formula & case & theory & remark & result \\
\hline
slab model of the orthorhombic Pca21 HfO$_2$ (011) surface (free-standing, 8 cation layers) & P along c, adsorption of 1 NH$_2$⁻ on the P+ surface and 1 H⁺ on the P− surface per 37 Å² & r²SCAN on r²SCAN+rVV10 geometries & not checked against measurements; the bare film is only metastable & E(products) − E(reactants) per pair of charges put on the faces when the bare slab takes up NH$_3$ -2.336 eV \\
unsupported 6-cation-layer ZrO$_2$ (100) slab cleaved from the antipolar Pbca phase & planes indexed using lattice constants 10.1, 5.3, 5.1 Å, after adsorption of 1 NH$_3$ on each face of the 27 Å² cell & one-shot HSE06 on r²SCAN+rVV10 orbitals and geometries & not checked against measurements; the bare film is only metastable & binding energy per adsorbed NH$_3$ relative to the pristine film (negative for favorable binding) -1.284 eV \\
slab model of the orthorhombic Pca21 Hf$_{0.5}$Zr$_{0.5}$O$_2$ (101) surface (free-standing, 8 cation layers) & [001] polar axis, Hf and Zr on alternating atomic planes, adsorption of 1 H$_2$O per face plus transfer of 1 H⁺ from the positive to the negative face in each 37 Å² cell & r²SCAN on r²SCAN+rVV10 geometries & not checked against measurements; the bare film is only metastable & energy change per cell on H$_2$O uptake, relative to the bare film (negative if favourable) -4.930 eV \\